formula	system	functional	remark	result
gas-phase reaction SiCl2(CH3)2 → SiCl(CH2)(CH3) + HCl	-	CCSD(T)//PBE0-D3(BJ)	the same calculation in ωB97M-V missed its lab check on main-group barriers	ΔH‡(298 K), single step 328.0 kJ/mol
gas-phase reaction CH3C(O)OH + Si(OCH3)(OSiH3)3 → Si(OH)(OSiH3)3 + CH3OC(CH3)O	second reactant: a molecular model of a methoxy group; surface modeled: silica	ωB97M-V//ωB97X-D3(BJ)	not checked against measurements	ΔH‡(298 K) relative to separated reactants on the singlet surface 238.4 kJ/mol
gas-phase reaction WCl5 + HF → WFCl4 + HCl	-	CCSD(T)//PBE0-D3(BJ)	not checked against measurements; spin-orbit coupling is treated only roughly; the barrier from the reactants' complex may be much higher	single-step enthalpy barrier at 298 K from separated reactants 17.6 kJ/mol
gas-phase reaction Bi(OMe)3 + NH3 → Bi(NH2)(OMe)2 + MeOH	-	ωB97M-V//PBE0-D3(BJ)	not checked against measurements; the barrier from the reactants' complex may be much higher	single-step enthalpy barrier at 298 K from separated reactants 36.7 kJ/mol; ΔG^‡ at 298 K, 1 bar for one step, referenced to isolated reactants 79 kJ/mol; ΔG^‡ at 500 K, 1 bar for one step, referenced to isolated reactants 110 kJ/mol; ΔG^‡ at 700 K, 1 bar for one step, referenced to isolated reactants 141 kJ/mol
the gas-phase reaction Ga(hfac)3 + H2O → Ga(OH)(hfac)2 + Hhfac	hfac: hexafluoroacetylacetonato	ωB97M-V//PBE0-D3(BJ)	not checked against measurements; the saddle lies below the separated products; the barrier from the reactants' complex may be much higher	single-step enthalpy barrier at 298 K from separated reactants 70.5 kJ/mol; ΔG^‡ at 298 K, 1 bar for one step, referenced to isolated reactants 116 kJ/mol; ΔG^‡ at 500 K, 1 bar for one step, referenced to isolated reactants 148 kJ/mol; ΔG^‡ at 700 K, 1 bar for one step, referenced to isolated reactants 181 kJ/mol
gas-phase reaction SiMe3(OMe) + H2O → SiMe3(OH) + MeOH	-	ωB97M(2)//PBE0-D3(BJ)	not checked against measurements; the barrier from the reactants' complex may be much higher	single-step enthalpy barrier at 298 K from separated reactants 124.4 kJ/mol
vapor-phase conversion of SiCl4 and SiH3N(CH3)2 into SiCl3N(CH3)2 and SiH3Cl by exchange of ligands	-	ωB97M-V//ωB97X-D3(BJ)	not checked against measurements; part of the path wasn't followed, so the barrier may be higher	ΔH‡(298 K) relative to separated reactants on the singlet surface 65.3 kJ/mol
gas-phase reaction Si(CH3)3(OH) → Si(CH3)2(O) + CH4	-	RPBE//PBE0-D3(BJ)	the same calculation in ωB97M-V missed its lab check on main-group barriers	ΔH‡(298 K), single step 230.6 kJ/mol
gas-phase reaction cyclo[C(CH3)CH2CH2CH2CH2CH] → cyclo[C(CH3)CHCH2CH2CHCH] + H2	-	ωB97M-V//PBE0-D3(BJ)	this method missed its lab check on main-group barriers	ΔH‡(298 K), single step 265.2 kJ/mol
the gas-phase reaction B(vinyl)Cl2 → BHCl2 + C2H2	-	ωB97M(2)//PBE0-D3(BJ)	not checked against measurements	one-step activation enthalpy at 298 K 251.3 kJ/mol
the gas-phase reaction Zr(OEt)4 + HF → ZrF(OEt)3 + EtOH	-	r²SCAN-D4//PBE0-D3(BJ)	not checked against measurements; the saddle lies below the separated products; the reactants first form a complex; the barrier from the reactants' complex may be much higher	single-step enthalpy barrier at 298 K from separated reactants -53.4 kJ/mol
formation of WOF3 and CH3F from WOF4 and CH3 via gas-phase abstraction	-	CCSD(T)//ωB97X-D3(BJ)	the same calculation in ωB97M-V missed its lab check on activation energies; strong spin-orbit coupling is left out; its basis overbinds saddles with such heavy atoms, so the barrier is probably too low	enthalpy barrier at 298 K with respect to the free reactants on the doublet potential energy surface 116.1 kJ/mol
addition RuOF4(g) + NH3(g) → Ru(NH2)(OH)F4(g)	-	r²SCAN-D4//ωB97X-D3(BJ)	not checked against measurements; spin-contaminated	activation enthalpy at 298 K relative to the separated reactants on the triplet surface 67.6 kJ/mol
gas-phase reaction WO2HF → WO2 + HF	-	r²SCAN-D4//PBE0-D3(BJ)	not checked against measurements; the saddle lies below the separated products; the program warned about an electronic state	one-step activation enthalpy at 298 K 328.3 kJ/mol
gas-phase reaction Al(OMe)3 + H2S → Al(OMe)2(SH) + MeOH	-	CCSD(T)//PBE0-D3(BJ)	not checked against measurements; the saddle lies below the separated products; the reactants first form a complex; the barrier from the reactants' complex may be much higher	single-step enthalpy barrier at 298 K from separated reactants -15.0 kJ/mol
the gas-phase reaction Si(CH3)3(NHSi(CH3)3) + Si(CH3)(OSiH3)3 → Si(CH3)4 + Si(CH3)3(NHSi(OSiH3)3)	second reactant: a molecular model of a methyl; surface modeled: a low-k organosilicate	ωB97M-V//ωB97X-D3(BJ)	not checked against measurements	ΔH‡(298 K) relative to separated reactants on the singlet surface 225.8 kJ/mol